ordered HgS0.5Te0.5 (11-20) surface (space group #160), film thickness 6.6 Å / PBEsol / average distance from each atom to its closest neighbor: 2.575 angstrom / slab thickness between the outermost nuclei: 5.033 angstrom / shortest interatomic distance: 2.474 angstrom
intermetallic Ag6InSn (space group #25), Ge_In, 1 in every 4 substituted / PET-OMAD-S (machine-learned potential) / substitution energy E_sub: 0.14 eV
intermetallic FeCoPdNi (space group #6) / EAM (force field) (remark: doubtful: it relaxed to a cell whose proportions differ from the given one's by over 8%) / bulk modulus B_0: 165 GPa
c-silicon (1 1 0) surface, H-capped slab of thickness 9.6 Å / LDA / ionization energy: 4.81 eV
lithium metatitanate (space group #15) / PBEsol / static relative permittivity: 103.8; vs experiment: Li2TiO3 (phase not stated): static permittivity = 24.01 (ceramic, microwave, sintered with LiF aid at 950 C)
ordered Ga0.25Al0.75N (11-20) surface (space group #166), film thickness 7.3 Å / PBE / ionization energy: 4.56 eV
Ga6P3Sb2As (space group #1), In_Ga (site 1 of 3), 1 in every 18 substituted / r²SCAN / cell length a: 5.728 angstrom / unit-cell parameter b: 7.034 angstrom / cell length c: 8.120 angstrom / avg. dopant–NN distance (4 neighbors): 2.640 angstrom / lattice volume change on a per-atom basis: 1.260 %
TlSbO2 (space group #99), Zn_Tl, (001) biaxial strain ε_∥ = -2.25% (ordered-cell indexing), 12.5% Zn / HSE06@PBE / calculated largest spacing between adjacent energy levels near the Fermi level: 1.187 eV / calculated highest occupied to lowest unoccupied eigenvalue gap: 0.639 eV / net μ_spin per cell: 1 μ_B / maximum site-projected spin moment: 0.168 μ_B